Compound & Symmetry & Case & Functional & Remark & Result \\
\hline
Mg3Rh3In & R-3m & Co substituting for Rh, 8.33% Co & DFT-LDA & - & mean density of states in a window of roughly ±0.4 eV centred on E$_F$ 0.419 states/eV per atom \\
NbO & Pm$\bar{3}$m & lithium substitutional on niobium, dopant: Li, 16.7% & MN12-L & - & mean density of states in a window of roughly ±0.4 eV centred on E$_F$ 0.381 states/eV per atom \\
Ga$_2$PdY & Cmcm & - & HSE06 hybrid DFT & - & mean density of states in a window of roughly ±0.4 eV centred on E$_F$ 0.337 states/eV per atom \\
AlTa$_4$C$_3$ MAX phase & - & silver substitutional on aluminum, dopant: Ag, 25% & vdW-DF3-opt2 & - & mean density of states in a window of roughly ±0.4 eV centred on E$_F$ 0.321 states/eV per atom \\
Cu$_6$Pd$_6$La & C2/m & neutral nitrogen in an interstitial position, 26-atom host supercell & r2SCAN+SOC & - & mean density of states in a window of roughly ±0.4 eV centred on E$_F$ 0.391 states/eV per atom \\
Ge$_7$Si$_5$C$_2$ & R3m & neutral germanium monovacancy (site 7 of 7), 42-atom host supercell & DFT-LDA & - & mean density of states in a window of roughly ±0.4 eV centred on E$_F$ 0.180 states/eV per atom \\
HfNb2Mo3 & P4/mmm & Mn substituting for Nb, 1 in 8 & HSE06 hybrid DFT & - & mean density of states in a window of roughly ±0.4 eV centred on E$_F$ 0.762 states/eV per atom \\
Cu5Sn & F-43m & Zn substituting for Sn, 1 in 4 & DFT (PBEsol) & - & mean density of states in a window of roughly ±0.4 eV centred on E$_F$ 0.385 states/eV per atom \\
Ni$_3$Pd$_2$Pt$_2$Fe & P2/m & - & rMS-RPBEl & - & mean density of states in a window of roughly ±0.4 eV centred on E$_F$ 0.789 states/eV per atom; spin polarisation of the electronic states near the Fermi level -52.81 %; max. atomic spin moment m$_s$ 3.231 μB \\
ZnPd$_4$Y$_2$Si$_3$ & P$\bar{4}$m2 & - & DFT (PBEsol) & - & mean density of states in a window of roughly ±0.4 eV centred on E$_F$ 0.524 states/eV per atom \\
K2TaRuO6 & Fm-3m & substitutional Mo on the Ta site, site fraction 1/4 & SCAN & not the ground state; doubtful: the run may have ended in a false, metastable or unconverged electronic or spin state & mean density of states in a window of roughly ±0.4 eV centred on E$_F$ 0.494 states/eV per atom; total magnetization of the cell 0.000 μB; max. atomic spin moment m$_s$ 0.000 μB \\
Fe2Ni7 & P-31m & Pd substituting for Ni (next to 6 Fe and 6 Ni), 1 in 21 & DFT (PBEsol) & - & mean density of states in a window of roughly ±0.4 eV centred on E$_F$ 1.117 states/eV per atom; spin polarisation of the electronic states near the Fermi level -55.28 %; total magnetization of the cell 28.97 μB; max. atomic spin moment m$_s$ 2.648 μB \\
HfFeMnSi$_2$ & I$\bar{4}$m2 & - & MS1 & - & mean density of states in a window of roughly ±0.4 eV centred on E$_F$ 0.439 states/eV per atom; spin polarisation of the electronic states near the Fermi level -2.46 %; max. atomic spin moment m$_s$ 2.654 μB \\
L12 Pb$_3$U & - & aluminum substitutional on lead, substituted fraction x = 1/24 & DFT (PBEsol) & not the ground state & mean density of states in a window of roughly ±0.4 eV centred on E$_F$ 1.976 states/eV per atom; spin polarisation of the electronic states near the Fermi level 62.88 %; total magnetization of the cell 19.82 μB; max. atomic spin moment m$_s$ 2.286 μB \\
Ag$_3$SiTe$_4$ & I$\bar{4}$2m & bromine substitutional on tellurium, substituted fraction x = 1/16 & r2SCAN meta-GGA & - & mean density of states in a window of roughly ±0.4 eV centred on E$_F$ 0.452 states/eV per atom \\
Pt$_2$RhY & P4/mmm & neutral yttrium monovacancy, 32-atom host supercell & HISS & - & mean density of states in a window of roughly ±0.4 eV centred on E$_F$ 0.651 states/eV per atom \\